Calculations on chalcopyrite copper gallium sulfide (110) (space group I4̄2d) (d_slab = 7.6 Å) with revPBE yield an electron affinity of 3.85 eV.
Calculations on TiPtSi (010) (space group Pnma) (d_slab = 3.8 Å) with r2SCAN+SOC (remark: doubtful: it includes the strain energy of another functional's geometry) yield a surface energy of 2.25 J/m².
Calculations on Hf₂ZrMoC₄ (space group C2/m) with PET-OMat-S (machine-learned potential) (remark: without LO-TO splitting) yield a top optical phonon of 690 cm⁻¹.
Calculations on Zn₂Cd₂SSeTe₂ (space group Pmm2) with PBE yield a transverse speed of sound in a polycrystal of 1.881 km/s and an elastic Debye temperature of 205.1 K.